Simulation summary

DFT-HSE06 gives In_Al defect near the interface between amorphous Al2O3 and the amorphous InGaZnO4 beneath it (site in the amorphous Al2O3 film, 0.4 Å off interface 2, CN = 4 (O)) (remark: one site in one model) a net spin moment (charge state 0) of 0.00 μB, a length of the In atom's shortest bond, to O (charge state 0) of 1.975 Å and an intrinsic atomic orbital (IAO) charge of the In atom (charge state 0) of 1.27 e.

DFT-HSE06 gives a Ga vacancy near the GaN(0001)/Al2SiO5 interface (interface 1: Ga-polar GaN(0001) against Al2SiO5, site 6.1 Å into GaN with 4 N neighbours) (remark: one site in one model) a net spin moment (charge state 0) of 3 μB, a shortest distance across the vacancy, N-N (charge state 0) of 3.46 Å and a largest Hirshfeld spin of one atom, on N (charge state 0) of 0.73 μB.

r2SCAN+rVV10 gives one Ne atom on free-standing monolayer 1H-MoS2 with a vacancy of one Mo and three of its S neighbours (cut from the upper face) (physisorbed on the top face, at its minimum) (remark: the defect has reconstructed, with an atom moved to another site) a net spin moment of 0.00 μB.

DFT-HSE06 gives a Si vacancy near the interface of SiO2 on relaxed Si0.25Ge0.75(001) (1.0 Å into the Si0.25Ge0.75 from interface 1, at a site bonded to 1 Ge + 1 O + 2 Si) (remark: one site in one model) a net spin moment (charge state -2) of 0.00 μB and a shortest distance across the vacancy, O-Si (charge state -2) of 1.66 Å.

DFT-HSE06 gives interstitial O near the interface of amorphous Al2O3 on amorphous InGa3Zn2O8 (4.4 Å into the amorphous InGa3Zn2O8 from interface 1, bonded to 1 In + 2 O at charge +2, bonded to 1 Ga + 1 In + 1 Zn at charge -2) (remark: one site in one model) a net spin moment (charge state 0) of 0.00 μB, a length of the O atom's shortest bond, to O (charge state 0) of 1.481 Å and an intrinsic atomic orbital (IAO) charge of the O atom (charge state 0) of -0.54 e.

rev-vdW-DF2 on r2SCAN+rVV10 geometries gives the system of one Cl atom and an unsupported 1H-WS2 monolayer with one vacant S site in its upper face (where it lands from below) a net spin moment of 1 μB.

DFT-HSE06 gives Al on Hf's site near the interface of monoclinic HfO2(001) on amorphous SiO2 (d = 0.6 Å from interface 2 into the monoclinic HfO2 layer, site with 7 O nearest neighbours) (remark: one site in one model) a net spin moment (charge state -1) of 0.00 μB, a length of the Al atom's shortest bond, to O (charge state -1) of 1.709 Å and an intrinsic atomic orbital (IAO) charge of the Al atom (charge state -1) of 1.32 e.

DFT-HSE06 gives Si_Hf defect near the interface between amorphous HfO2 and the amorphous InGaZn4O7 beneath it (site in the amorphous HfO2 film, 5.4 Å off interface 1, CN = 7 (O)) (remark: one site in one model) a net spin moment (charge state 0) of 0.00 μB, a length of the Si atom's shortest bond, to O (charge state 0) of 1.611 Å and an intrinsic atomic orbital (IAO) charge of the Si atom (charge state 0) of 1.70 e.

DFT-HSE06 gives a V_O carrying 2 extra H atoms near the Si4O5N2/Si(001) heterointerface (4.7 Å deep in a-Si4O5N2, measured from interface 1) (remark: one site in one model; its depth differs with its charge) a net spin moment (charge state 0) of 0.00 μB.

DFT-HSE06 predicts that a Si dangling bond (backed by two Si and one O) with added SH near the interface of HfO2 on Si(001) (0.6 Å into the Si from interface 2, the lower (001) face of Si against HfO2) (remark: one site in one model; the passivant also bonds to other atoms) has a net spin moment (charge state 0) of 0.00 μB.

DFT-HSE06 predicts that the nickel adatom defect on an unsupported 2H-WS2 monolayer with 4% in-plane biaxial tensile strain (remark: such sites, shapes and spins missed their lab check) has a net spin moment (charge +1) of 1 μB, a distance from the Ni atom to its nearest neighbour, S (charge +1) of 2.27 Å, a height of the Ni atom above the sheet's outer atomic plane (charge +1) of 1.19 Å, a Bader charge of the Ni atom (charge +1) of 0.63 e, a net spin moment (charge 0) of 0.0 μB and a distance from the Ni atom to its nearest neighbour, S (charge 0) of 2.14 Å.

DFT-HSE06 gives substrate-free 1L 2H-MoTe2 with one Zr adatom (remark: the same atoms are lower as another defect; the spin is unsure; may be a broken-symmetry spin state; such sites, shapes and spins missed their lab check) a net spin moment (charge -1) of 3 μB.

DFT-HSE06 gives Cr-for-W substitution in a suspended 2H Janus WSSe monolayer (remark: such sites, shapes and spins missed their lab check) a net spin moment (charge -2) of 2 μB, a distance from the Cr atom to its nearest neighbour, S (charge -2) of 2.33 Å and a Bader charge of the Cr atom (charge -2) of 1.23 e.

DFT-HSE06 gives interstitial H near the interface of Al2O3 on Al0.25Ga0.75N(0001) (4.6 Å into the amorphous Al2O3 from interface 2, the N face, (000-1), of Al0.25Ga0.75N against Al2O3, bonded to 1 O at charge +1, bonded to 1 Al at charge -1) (remark: one site in one model) a net spin moment (charge state 0) of 1 μB, an intrinsic atomic orbital (IAO) charge of the H atom (charge state 0) of 0.07 e and a largest Hirshfeld spin of one atom, on H (charge state 0) of 0.48 μB.

DFT-HSE06 gives a near-interface O vacancy with 2 N substituted for 2 O beside it, for amorphous HfO2 on amorphous Al2O3 (0.1 Å deep in a-Al2O3, measured from interface 1) (remark: one site in one model) a net spin moment (charge state -1) of 1 μB and a largest Hirshfeld spin of one atom, on Hf (charge state -1) of 0.37 μB.

DFT-HSE06 predicts that Ga_Si near the SiO2/Al0.25Ga0.75N polar-face interfaces (5.8 Å into amorphous SiO2 from interface 2 (N face, (000-1), of Al0.25Ga0.75N), site bonded to 4 O) (remark: one site in one model) has a net spin moment (charge state 0) of 1 μB, a length of the Ga atom's shortest bond, to O (charge state 0) of 1.770 Å, an intrinsic atomic orbital (IAO) charge of the Ga atom (charge state 0) of 1.25 e and a largest Hirshfeld spin of one atom, on O (charge state 0) of 0.78 μB.

DFT-HSE06 gives a Si vacancy near the interface of Si2N2O on Si(001) (0.9 Å into the Si from interface 1, at a site bonded to 2 N + 2 Si) (remark: one site in one model; its rebonding leaves an atom further out short of a bond) a net spin moment (charge state +2) of 0.00 μB and a shortest distance across the vacancy, N-Si (charge state +2) of 1.76 Å.

DFT-HSE06 predicts that B on Si's site with added H near the interface of pseudomorphic Si0.75Ge0.25 on Si(001) (distance from interface 1 into the Si: 3.4 Å) (remark: one site in one model; the passivant doesn't stay bonded at the defect) has a net spin moment (charge state -1) of 1 μB and a largest Hirshfeld spin of one atom, on H (charge state -1) of 0.17 μB.

DFT-HSE06 predicts that interstitial oxygen near the interface between amorphous Al2O3 and bixbyite In2O3(001) (2.7 Å from interface 2 inside amorphous Al2O3, coordinated by 1 Al + 1 In + 1 O in the +2 charge state and by 2 Al + 2 In in the -2 state) (remark: one site in one model; the defect moves or rebonds away from this site; its depth differs with its charge) has a net spin moment (charge state -2) of 0.00 μB, a length of the O atom's shortest bond, to Al (charge state -2) of 1.833 Å and an intrinsic atomic orbital (IAO) charge of the O atom (charge state -2) of -0.87 e.

HSE06-D3(BJ) on r2SCAN+rVV10 geometries gives single B atom on free-standing h-BN (monolayer), four-atom vacancy of one N and its three neighbours, 6 rim atoms → O (at the penetration transition state) (remark: the top is that of leaving the landing site, not of the opening itself; changing places with one of the sheet's atoms may be far easier) a net spin moment of 1 μB and a calculated gap between the filled and empty levels at Γ (in a periodic sheet of 68 atoms) of 1.91 eV.

DFT-HSE06 predicts that oxygen interstitial close to the amorphous HfO2/amorphous In2O3 interface (interface 1, 1.0 Å inside the a-In2O3, the +2 charge state binding to 1 Hf and 2 In, the -2 state to 2 Hf and 2 In) (remark: one site in one model; the defect moves or rebonds away from this site) has a net spin moment (charge state +2) of 0.00 μB, a length of the O atom's shortest bond, to Hf (charge state +2) of 2.024 Å and an intrinsic atomic orbital (IAO) charge of the O atom (charge state +2) of -0.80 e.

DFT-HSE06 gives N_O defect near the interface between amorphous SiO2 and the amorphous InGaZnO4 beneath it (site in the amorphous SiO2 film, 5.5 Å off interface 1, CN = 2 (Si)) (remark: one site in one model) a net spin moment (charge state -1) of 0.00 μB, a length of the N atom's shortest bond, to Si (charge state -1) of 1.605 Å and an intrinsic atomic orbital (IAO) charge of the N atom (charge state -1) of -1.23 e.

DFT-HSE06 gives an O vacancy near the interface of amorphous La2O3 on amorphous SiO2 (3.3 Å into the amorphous SiO2 from interface 2, at a site bonded to 2 Si) (remark: one site in one model) a net spin moment (charge state +2) of 0.00 μB and a shortest distance across the vacancy, Si-Si (charge state +2) of 4.38 Å.

DFT-HSE06 predicts that nitrogen vacancy near the Si3N4/Si(111) interface (site in the amorphous Si3N4 film, 2.4 Å off interface 1, CN = 3 (Si)) (remark: one site in one model; the defect moves or rebonds away from this site) has a net spin moment (charge state -1) of 0.00 μB and a shortest distance across the vacancy, Si-Si (charge state -1) of 2.59 Å.